Simulation summary

Crystal & Space group & Case & Functional & Remark & Result \\
\hline
MgCdSeS & R3m & - & r2SCAN and r2SCAN+rVV10 & signs depend on the cell's orientation & ions' part of the Pockels coefficient (r33) -0.28 pm/V; ions' part of the Pockels coefficient (r22) -0.39 pm/V; ions' part of the Pockels coefficient (r13) -0.46 pm/V; ions' part of the Pockels coefficient (r51) -0.27 pm/V \\
tetragonal Ag$_2$MgSnTe$_4$ & I$\bar{4}$, #82 & electron transport & HSE06 + SOC & - & Seebeck coefficient at 300 K (doping 1e+18 per cm³) -275 μV/K; Seebeck coefficient at 300 K (doping 1e+19 per cm³) -154 μV/K; Seebeck coefficient at 300 K (doping 1e+20 per cm³) -74 μV/K; Seebeck coefficient at 300 K (doping 1e+21 per cm³) -26 μV/K \\
hexagonal BaZnOTe & P6$_3$mc, #186 & - & r2SCAN+rVV10 & - & vibrational free energy (50 K) 31 meV/atom; vibrational free energy (100 K) 26 meV/atom; vibrational free energy (200 K) 3 meV/atom; vibrational free energy (298 K) -30 meV/atom; vibrational free energy (600 K) -175 meV/atom; vibrational free energy (1000 K) -426 meV/atom \\
BaAsS2 & P21/c & holes & r2SCAN + SOC & - & Seebeck coefficient at 600 K (doping 1e+18 per cm³) 706 μV/K; Seebeck coefficient at 600 K (doping 1e+19 per cm³) 508 μV/K; Seebeck coefficient at 600 K (doping 1e+20 per cm³) 309 μV/K; Seebeck coefficient at 600 K (doping 1e+21 per cm³) 108 μV/K \\
orthorhombic YNiIn$_2$ & Cmcm, #63 & - & r²SCAN & - & highest phonon frequency 201 cm-1; mean phonon frequency 130 cm-1; Debye temperature of the mean phonon frequency 249 K; widest phonon gap 0 cm-1; zero point energy 24.2 meV/atom; isochoric specific heat at 298 K 0.255 J/(g K) \\
Rb2SnI6 & Fm-3m & electrons & r2SCAN + SOC & The undoped crystal's own electrons and holes change the coefficient by 10 μV/K or more up to 10¹⁸ per cm³ at 300 K, up to 10¹⁹ at 600 K and up to 10¹⁹ at 900 K, and the second set's often at heavier doping and lower temperature too. Those values hang on the gap, and on giving electrons and holes the same relaxation time. r2SCAN usually makes a gap too narrow. HSE06 gives these bands a gap of 0.56 eV & highest power factor over relaxation time (with a coefficient of at least 100 microvolt per K, 900 K) 8.9 ×10¹⁰ W/(m K² s) \\
cotunnite-type lead(II) fluoride & - & hole transport & HSE06 + SOC & - & highest power factor over relaxation time (300 K) 12 ×10¹⁰ W/(m K² s); highest power factor over relaxation time (600 K) 32 ×10¹⁰ W/(m K² s); highest power factor over relaxation time (900 K) 45 ×10¹⁰ W/(m K² s) \\
monoclinic CuAlO(AsO$_4$) & P2$_1$/c, #14 & - & r2SCAN and HSE06 & - & strongest infrared line 650 cm-1; strongest infrared line's intensity 591 km/mol; total infrared intensity 4718 km/mol; highest polar longitudinal frequency 1019 cm-1 \\
triclinic SrVMoO$_6$ & P1, #1 & - & r2SCAN+U and HSE06 & signs depend on the cell's orientation & piezoelectric stress coefficient (e31) 0.21 C/m²; piezoelectric stress coefficient (e32) 0.06 C/m²; piezoelectric stress coefficient (e33) -0.03 C/m²; piezoelectric stress coefficient (e34) -0.01 C/m²; piezoelectric stress coefficient (e35) -0.01 C/m²; piezoelectric stress coefficient (e36) -0.02 C/m² \\
triclinic Mn$_2$WSe$_4$ & P1, #1 & - & r²SCAN & - & vibrational free energy (50 K) 29 meV/atom; vibrational free energy (100 K) 25 meV/atom; vibrational free energy (200 K) 5 meV/atom; vibrational free energy (298 K) -26 meV/atom; vibrational free energy (600 K) -164 meV/atom; vibrational free energy (1000 K) -406 meV/atom \\
tetragonal Mn$_6$AlGe & P4/mmm, #123 & - & GGA-PBEsol & - & plasma energy (carriers by spin, majority) 2.1 eV; states at Fermi level (carriers by spin, majority) 0.48 per eV per atom; electron phonon coupling lambda (carriers by spin, majority) 0.53; transport electron phonon coupling (carriers by spin, majority) 0.58; plasma energy (carriers by spin, minority) 2.3 eV; states at Fermi level (carriers by spin, minority) 0.60 per eV per atom \\
tetragonal ordered ZnGe$_{0.5}$Si$_{0.5}$As$_2$ & I$\bar{4}$2m, #121 & - & r2SCAN + SOC & The undoped crystal's own electrons and holes change the coefficient by 10 μV/K or more up to 10¹⁹ per cm³ at 300 K, up to 10²⁰ at 600 K and up to 10²⁰ at 900 K, and the second set's often at heavier doping and lower temperature too. Those values, of which some even have their sign reversed, hang on the overlap, and on giving electrons and holes the same relaxation time. r2SCAN can close a real gap. HSE06 gives these bands a gap of 0.35 eV & undoped Seebeck coefficient (300 K) -46 μV/K; undoped Seebeck coefficient (600 K) -38 μV/K; undoped Seebeck coefficient (900 K) -32 μV/K \\